Calculated properties

DFT (PBE) gives Mg1 P1 Se3 [R-3] a density of 3.47 g/cm³, an energy above competing phases of -77 meV/atom and a cohesive energy of 3.19 eV/atom. r2SCAN meta-GGA gives Na3 O7 Os2 [I4/mmm] a density of 6.49 g/cm³, an energy above competing phases of 44 meV/atom, a cohesive energy of 4.72 eV/atom and a states at Fermi level of 0.47 per eV per atom. r2SCAN meta-GGA gives Au2 Ga2 Gd1 Zr1 [P-6m2] a density of 10.92 g/cm³, a cohesive energy of 4.47 eV/atom and a states at Fermi level of 0.42 per eV per atom. r2SCAN meta-GGA gives Be10 C7 Mo2 [R-3m] a density of 4.31 g/cm³, an energy above competing phases of 1 meV/atom and a cohesive energy of 5.66 eV/atom. r2SCAN+rVV10 gives Bi1 Os1 S1 [P2_1/c] a density of 12.16 g/cm³, an energy above competing phases of 132 meV/atom and a cohesive energy of 4.87 eV/atom. r2SCAN meta-GGA gives Al4 Ce1 Ru5 [C2/m] (spin-restricted) a density of 8.62 g/cm³, a cohesive energy of 5.59 eV/atom and a states at Fermi level of 0.501 per eV per atom. r2SCAN+rVV10 gives AgB3O5 [C2] a density of 4.17 g/cm³, an energy above competing phases of 122 meV/atom and a cohesive energy of 6.13 eV/atom. DFT (PBE) predicts that MnAu [P4/mmm] has a density of 12.73 g/cm³, a cohesive energy of 3.52 eV/atom and a states at Fermi level of 0.48 per eV per atom. r2SCAN+U predicts that manganese sulfite [R-3] has a density of 3.46 g/cm³ and an energy above competing phases of 89 meV/atom. In the lab, MnSO3 (phase not stated) shows a density of 4 g/cm³ (298 K). r2SCAN meta-GGA predicts that K2Li2PbO4 [C2/m] has a density of 4.97 g/cm³, an energy above competing phases of -8 meV/atom and a cohesive energy of 3.70 eV/atom. r2SCAN+U gives Ca7 Co3 O10 [P1] a density of 4.07 g/cm³. PBE+U gives Mn7O8 [I4/mmm] a density of 4.84 g/cm³ and a states at Fermi level of 0.11 per eV per atom.